a-SiO2 (4.1 OH/nm²), reaction O-[C4H12NSi]* + MoOCl4 → O-MoCl4(O[C4H12NSi])* at a full inhibitor layer of bis(dimethylamino)dimethylsilane (bound by SiMe2(NMe2)2 + H* → SiC4H12N* + C2H7N; 2.1 per nm²), less one molecule per cell,, A = 1.45 nm² per cell by r²SCAN+rVV10 (remark: not checked against measurements; one patch of a glass that a learned potential made; the reference layer relaxed to a lower form; the slab has a lower form) -> ETS relative to the separated reactants 1.52 eV, ΔE, separated reactants → adsorbed products 0.12 eV
one W atom on free-standing monolayer h-BN with a 21.8° tilt boundary of pentagons and heptagons, with B-B bonds, where it lands from above by r²SCAN+rVV10 (remark: this method missed its lab check) -> out-of-plane position relative to the sheet center plane 2.48 Å
gas-phase reaction BiF3 + H2O → BiF2(OH) + HF by CCSD(T)//PBE0-D3(BJ) (remark: not checked against measurements) -> reaction enthalpy at 298 K 22.0 kJ/mol
Ca-substituted Pbca Hf0.5Zr0.5O2 (antipolar orthorhombic), Ca/(all cations) = 3.12%, compensating O vacancy site fraction = 1.56%, coherent with the (001) plane of the polar phase at +3% biaxial strain, in its own most stable orientation, one SQS supercell (Zr16Hf15CaO63) by r²SCAN+rVV10 -> unit-cell volume per cation site 34.48 Å3, average in-plane normal stress, (σ1 + σ2)/2, tension positive 9.9 GPa
gas-phase dissociative ionization e⁻ + SnF4(SMe2) → SnF4⁺ + Me2S + 2 e⁻ by r²SCAN-D4//ωB97X-D3(BJ) (remark: not checked against measurements) -> thermochemical threshold Eth(0 K) 14.72 eV
m-phase ZrO2(001) on an amorphous SiO2 layer, O atom (bonded to 4 Zr at 2.16 to 2.34 Å; 2.4 Å into the monoclinic ZrO2 from the interface) in a stack by HSE06 ΔSCF (remark: atoms' shifts narrowly missed their lab check; one small model of the interface) -> O 1s core-level shift (CLS) referenced to the mean binding energy within the m-ZrO2 layer 0.24 eV
amorphous GaZnO_x (Ga/Zn = 1/2), O atom (bonded to 2 Ga and 1 Zn; 3.93 Å from the defect) at interstitial H (charge +1; as a hydroxyl; nearest metals Ga at 2.4 Å, Zn at 2.5 Å, Zn at 2.6 Å, Ga at 2.8 Å and Zn at 3.1 Å) by DFT (r2SCAN) (remark: not checked against measurements; a learned potential made the glass; without the cell's charged background, about 0.2 eV higher per unit of positive charge; with the core hole its sign may differ) -> O 1s BE shift (initial state only) vs. mean O BE of the defect-free film 0.54 eV, O 1s binding energy shift without final-state effects, relative to the same atom in the absence of the defect 0.02 eV
Ge-Si bond-breaking step in wet etching of SiGe (modeled by the GeH2(OH)-SiH3 cluster) by liquid water, direct mechanism in pure water, no adduct, 3 extra explicit H2O by ωB97M-V/SMD//B3LYP-D4 (remark: this method missed its lab check; in ωB97M-V/SMD it lies below a neighboring minimum, so is no barrier from that side) -> Gibbs free energy change from the isolated reactants to the second transition state (involving 2 H transfers) at 25 °C 148.6 kJ/mol
non-crystalline InGaZnO4 formed by cooling at 3 kelvin per picosecond, O atom (neighbours Ga at 1.83 Å (which has 4 O), Zn at 1.87 Å (3 O), In at 2.16 Å (4 O); 2.63 Å from the defect) at an O vacancy holding two H (charge +1; as H2; the missing O was bonded to 1 In, 1 Ga and 1 Zn; nearest metals In at 2.1 Å, Zn at 2.4 Å, Zn at 2.9 Å, Ga at 3.0 Å and Ga at 3.2 Å) by LAK on r²SCAN geometries (remark: not checked against measurements; a learned potential made the glass; it may ionize in a larger cell; this form is never the stable one in HSE06) -> isotropic ¹⁷O hyperfine constant a_iso -97.0 MHz, smallest-magnitude ¹⁷O A-tensor principal component -90.0 MHz, principal value of A(¹⁷O) with the second-largest magnitude -90.0 MHz, ¹⁷O HFC tensor principal value of greatest magnitude -111 MHz
diamond (carbon), In_C center, global-minimum configuration found for each charge state by DD-r²SCAN -> relaxation volume for q = -1, EF at the VBM 16.5 Å3, Ω_rel for q = -1 with EF at the conduction-band minimum 15.6 Å3, formation energy shift per percent of tensile biaxial (001) strain, q = -1, at EF = EV -861 meV/%, dE_f/dε (uniaxial stress ∥ [110], tensile ε > 0, q = -1, EF = E_VBM) -426 meV/%
monoclinic ZrO2 [P21/c], Ge on Zr's site next to interstitial O, charge -2, on the O site with 3 Zr at 2.05 to 2.16 Å, atom: Zr with 8 O at 2.06 to 2.48 Å, 1.9 Å from the defect by PBEsol ΔSCF on r²SCAN geometries (remark: such values missed their lab check, which had only other elements) -> Zr 3d core-level binding energy shift from the defect-free crystal -0.64 eV
SiH3N(C(CH3)(NCH(CH3)2))(CH(CH3)2)(ads) on Co(0001) by rev-vdW-DF2 (remark: some starts fell apart, so it may be short-lived) -> change in zero-point energy upon adsorption -0.04 eV, net Bader charge of the adsorbate -0.04 e, ΔΦ_ads at an area of 1.33 nm² per adsorbate -0.81 eV, highest adsorbate normal-mode frequency (harmonic approximation) 3041 1/cm
2-dimethylaminoethanol adsorbed on hydroxylated α-Al2O3(0001), with 15.3 bridging OH per nm², coverage 0.73 per nm², intact by r²SCAN+rVV10 -> substrate deformation energy E_def,sub 0.09 eV, adsorbate preparation energy 0.15 eV, interaction energy of adsorbate and substrate frozen in their adsorbed geometries -1.28 eV, change in nonlocal dispersion energy on adsorption -0.37 eV
Pca2_1 Hf0.5Zr0.5O2 (111) slab in vacuum (5 cation layers), polar c axis, alternating Hf and Zr planes, 1 O adsorbed as peroxide on each surface per 45 Å² cell by PBEsol on r²SCAN+rVV10 geometries (remark: not checked against measurements) -> relative energy of the parent bulk polymorph, referenced to bulk monoclinic P21/c 55.2 meV per cation, vacuum level (VL) offset of the +P face with respect to the −P face -1.72 eV
gaseous Co(OAc)2⁺, triplet, cation of: bis(acetato)cobalt by ωB97X-D3(BJ) -> net Hirshfeld charge on the Co atom 0.69 e, Hirshfeld charge on each acetato ligand 0.16 e, Co Hirshfeld spin population 2.01, Hirshfeld spin population on each acetato ligand -0.01
an antiparallel bilayer of PtS2 sliding from AbC AcB to AbC BaC stacking, at +4% biaxial strain, sites lettered from the bottom, anions in capitals by DFT (LDA) (remark: not checked against measurements) -> strained lattice constant a (fixed at the isolated layer's value at this strain) 3.659 Å, change in the potential step ΔV = V(vacuum above) − V(vacuum below) -248.3 mV, switchable 2D polarisation (half the magnitude of the change in vertical dipole per unit area) 1.099 pC/m, sliding energy barrier 31.92 meV per unit cell, areal sliding energy barrier 2.752 meV Å⁻², interlayer shear strength 660 MPa